Task: estimate the r²SCAN result for Ni3InC in P6_3/mmc.
Answer: crystallographic density D_x 8.81 g/cc, energy relative to competing phases 190 meV/atom, cohesive energy of the solid 4.70 eV per atom and electronic DOS g(E_F) 0.31 per eV per atom

Q: What does r2SCANh give for Cu8HgCd15In7BS32 in P1?
A: The crystallographic density D_x is 4.85 g/cc and the energy relative to competing phases is 25 meV/atom.

Task: estimate the r²SCAN result for Cs3LuAs2 in Ibam.
Answer: crystallographic density D_x 4.71 g/cc, energy relative to competing phases -20 meV/atom and cohesive energy of the solid 2.88 eV per atom

Q: What does r²SCAN give for AlPaBr6Cl2 in C2?
A: The crystallographic density D_x is 3.70 g/cc, the energy relative to competing phases is 32 meV/atom and the cohesive energy of the solid is 3.63 eV per atom.

Q: What does r²SCAN give for aluminium oxyfluoride in Pnma?
A: The crystallographic density D_x is 3.33 g/cc, the energy relative to competing phases is 35 meV/atom and the cohesive energy of the solid is 5.96 eV per atom.

Task: estimate the r2SCAN+rVV10 result for silicon diiodide in P6_3/m.
Answer: crystallographic density D_x 3.00 g/cc, energy relative to competing phases 78 meV/atom and cohesive energy of the solid 2.85 eV per atom

Q: What does r²SCAN give for CsSc21B24Sb6N6 in P-62m?
A: The crystallographic density D_x is 4.40 g/cc, the cohesive energy of the solid is 5.88 eV per atom and the electronic DOS g(E_F) is 0.243 per eV per atom.

Task: estimate the r²SCAN result for YCoC in P4_2/mmc.
Answer: crystallographic density D_x 5.79 g/cc, energy relative to competing phases -42 meV/atom, cohesive energy of the solid 5.86 eV per atom and electronic DOS g(E_F) 0.33 per eV per atom